Q: What does r2SCAN give for NbCu2 [P6/mmm]?
A: The resistivity times mean free path, ρλ (in the basal plane) is 32.15 10⁻¹⁶ Ω m² and the resistivity times mean free path, ρλ (along c) is 8.026 10⁻¹⁶ Ω m².